Q: What does PET-MAD-S 1.6 (machine-learned potential) give for SiSn in #51?
A: The lowest optical phonon at the zone centre (negative if imaginary) is 78.20 cm⁻¹.

Task: estimate the GGA-PBEsol result for D022 TiAl3 in I4/mmm.
Answer: lowest optical phonon at the zone centre (negative if imaginary) 202.6 cm⁻¹

Task: estimate the SevenNet-0+D3(BJ) (machine-learned potential) result for InS in #194.
Answer: lowest optical phonon at the zone centre (negative if imaginary) 20.16 cm⁻¹

Task: estimate the SevenNet-l3i5 (machine-learned potential) result for TiIn₃O₆ in #146.
Answer: lowest optical phonon at the zone centre (negative if imaginary) 102.6 cm⁻¹